When an O atom (in C5CrO5; bonded to C) of the adsorbed product of the step Cr(CO)6 → Cr(CO)5* + CO on α-cristobalite SiO2(101) with 4.9 single silanols per nm² (coverage 0.61 per nm²) is calculated with r²SCAN+rVV10 (remark: the product may have lower forms), the bond length O-C is 1.15 Å and the height above the adsorbate-free surface's top heavy atom is 4.4 Å.